Li3 Sn2 (I4/mmm, No. 139), wavelength: 800, thickness: 10 / PBEsol, from the optical spectrum / plasma frequency of the Drude term 7.26 eV
Mo1 Nb1 Te1 (P4/nmm, No. 129), wavelength: 633, thickness: 10 / r2SCAN, from the optical spectrum / plasma frequency of the Drude term 3.89 eV
N2 Ta1 Zr1 (P63/mmc, No. 194) / r2SCAN, from the optical spectrum / plasma frequency of the Drude term 4.98 eV
RhAs (P63/mmc) / r2SCAN, from the optical spectrum / plasma frequency of the Drude term 6.40 eV
Ba1 Sb8 Zn1 (P4/nmm, No. 129) / r2SCAN+rVV10, from the optical spectrum / plasma frequency of the Drude term 6.43 eV
Ga2 Nb1 S2 (R3m, No. 160), wavelength: 633, thickness: 10 / r2SCAN, from the optical spectrum / plasma frequency of the Drude term 4.88 eV
Cd2 Pd1 Sr1 (Cmcm, No. 63) / r2SCAN, from the optical spectrum / plasma frequency of the Drude term 4.59 eV
Bi2 Li3 Pt2 (Pmn21, No. 31) / r2SCAN+rVV10, from the optical spectrum / plasma frequency of the Drude term 4.85 eV